Computed values

fluorinated (-111) facet of m-HfO2 (θ_F = 18.3 nm⁻²), F atom (bonded to C; F-C 1.31 Å; one of 4 alike) of intact adsorbed hexafluorobutadiene, surface coverage 0.76 nm⁻²; r2SCAN ΔSCF on r2SCAN+rVV10 geometries (remark: its lab check passed, but had no case like this; the surface is metastable, as it has a lower form); BE(F 1s) relative to E_vac of the surface prior to adsorption (single-line experimental calibration): 694.22 eV
Si(100)-(2×1) with one NH2 and one H coadsorbed on each dimer in a non-alternating arrangement along the row, F atom (bonded to Si of the surface; one of 3 alike) of reacted NF3 (split into N (on Si) and 3 × F (on Si)), surface coverage 0.85 nm⁻²; HSE06 ΔSCF on r2SCAN+rVV10 geometries (remark: other products may be lower); BE(F 1s) relative to E_vac of the surface prior to adsorption (single-line experimental calibration): 690.19 eV